monoclinic O₈Pb₂TeU (space group P2₁/c), (001) face, 7.9 Å thin film by HISS → calculated lowest direct band-gap energy E_dir 4.459 eV
InGa7Te2Se6 (space group P1), neutral Ga vacancy (site 1 of 7), 32-atom cell, from the pure elements by MACE-MPA-0+D3(BJ) (machine-learned potential) → formation energy 2.35 eV